First-principles data

Crystal & System & Method & Remark & Length of the shortest titanium–nitrogen bond [angstrom] & max. Ti-N bond distance [angstrom] & Substrate–adsorbate bond distance d(Ti–F) [angstrom] \\
\hline
bare TiN (100) substrate & surface Ti atom (bonded to 5 N, and to F of the adsorbate; 0.1 Å above the adsorbate-free surface's top heavy atom) beside reacted HF (split into F (on Ti) and H (on Ti)), coverage 0.86 per nm² & r²SCAN+rVV10 & other products may be lower & 2.13 & 2.28 & 1.81 \\